orthorhombic cadmium mercury sulfide Cd3HgS4 [Amm2, #38] was studied in Stillinger-Weber (force field), where its bulk modulus equals 63 GPa. Neutral interstitial N in hexagonal Sc4InC2S [P-6m2, #187] (supercell of 32 atoms) was studied in r2SCAN+rVV10, where its density of states within about 0.4 eV of the Fermi level equals 0.278 states/eV per atom. Within HSE12s, monoclinic PtPdTeSe3(010) [Pc, #7] (18.0 Å thick film) (remark: doubtful: it includes the strain energy of another functional's geometry) is found to have a surface energy of 0.9 J/m². hexagonal Bi2Si3S9 [P63/m, #176] was studied in LDA (remark: doubtful: it includes the strain energy of another functional's geometry), where its formation energy equals -0.5 eV per atom.